According to r²SCAN+rVV10, UNpBr₆ (space group C2/m) has a formation energy of -1.8 eV per atom.

At the r2SCAN level, SrMg₂In₃ (space group P6₃/mmc) shows a formation energy of -0.3 eV per atom.

According to r2SCAN, Fe₁₄IrGa (space group Cmmm) has a formation energy of -0.1 eV per atom.

According to r²SCAN+rVV10, TiTa₂Se₄S₂ (space group P3m1) has a formation energy of -1.1 eV per atom.